First-principles data

Within DFT (PBEsol), Cd₃Hg₂ZnTe₆ in No. 8 (+1.5% biaxial strain in the (001) plane) is found to have an elastic strain energy of 3.061 meV/atom and a mean in-plane normal stress in the tension-positive convention of 1.036 GPa. Within DFT (PBEsol), TiO2(B) in C2/m (+2.25% shear strain between [001] and [010]) is found to have an elastic strain energy of 1.094 meV/atom and a shear stress of 1.313 GPa. In3Ga2As3Sb2 in I-4m2 (-2.4% uniaxial strain along [100]) was studied in DFT (PBEsol), where its elastic strain energy equals 3.982 meV/atom and its uniaxial stress (tension positive) equals -1.877 GPa. ordered Sn₂PbS₀.₅Te₂.₅ in No. 156 (+1.5% uniaxial strain along [11-20]) was studied in mBEEF, where its elastic strain energy equals -4.014 meV/atom and its uniaxial stress (tension positive) equals 0.672 GPa. Within DFT (PBEsol), Ca2Nb2O7 in C2/m (-2% biaxial strain in the (001) plane) is found to have an elastic strain energy of 5.440 meV/atom and a mean in-plane normal stress in the tension-positive convention of -2.647 GPa. Within MACE-MPA-0 (machine-learned potential), Nb₅Mo in No. 123 (+1.8% shear strain between [001] and [110]) is found to have an elastic strain energy of -0.060 meV/atom and a shear stress of -0.049 GPa. Within DFT (PBEsol), HT-TiPtGe (-0.75% biaxial strain in the (001) plane) is found to have an elastic strain energy of 1.898 meV/atom and a mean in-plane normal stress in the tension-positive convention of -2.311 GPa. IrB in No. 63 (+1.5% biaxial strain in the (010) plane) was studied in MACE-MPA-0 (machine-learned potential), where its elastic strain energy equals 6.807 meV/atom and its mean in-plane normal stress in the tension-positive convention equals 6.491 GPa.